Computed values

1. amorphous InGaZnO4 of low density (4.75 g/cm³), Ga atom (bonded to 4 O at 1.80 to 1.86 Å), defect-free, quenched sample 6: r2SCAN with semicore states (remark: such values missed their lab check; a learned potential made the glass) ⁷¹Ga quadrupolar coupling constant C_Q 16.5 MHz
2. a-Ga2O3, Ga atom (bonded to 5 O; 2.65 Å from the defect) at interstitial H (charge +1; as a hydroxyl; nearest metals Ga at 2.4 Å, Ga at 2.5 Å, Ga at 2.6 Å, Ga at 2.6 Å and Ga at 2.7 Å): LAK on r2SCAN geometries (remark: such values missed their lab check; a learned potential made the glass) ⁷¹Ga quadrupolar coupling constant C_Q -15.8 MHz